Simulation summary

Nb7WCo16 [P-43m] by HSE06 (remark: doubtful: the cell and its end members may not have kept one structure) -> enthalpy of mixing ΔH$_{mix}$ from the Fd$\bar{3}$m end members NbCo$_2$ and WCo$_2$ 68.09 meV atom⁻¹